PET-OMAD-S+D3(BJ) (machine-learned potential) run on orthorhombic Ti2SrBaO6 [Amm2], -4.5% strain applied along the [001] axis finished: ΔE vs. the undeformed cell = 22.32 meV/atom, uniaxial stress σ (positive in tension) = -14.22 GPa
SevenNet-l3i5 (machine-learned potential) run on CdSnH3F3 [Pmmm] finished: bulk elastic modulus = 31 GPa
GGA-PBEsol run on rhombohedral Ag3AsO3 [R3c], under biaxial strain of -1% in the (0001) plane finished: unit-cell edge length a = 7.924 Å, unit cell dimension c = 10.53 Å, crystallographic density Dx = 7.771 g/cm³, ⟨dNN⟩ = 1.977 Å, shortest center-to-vertex distance in the Ag coordination polyhedron = 2.238 Å, longest Ag–neighbour distance in the first coordination sphere = 2.489 Å
r²SCAN run on SnSi3Ge4 [P-4m2] finished: energy difference ΔE with respect to the I212121 ordered configuration = 7.077 meV/atom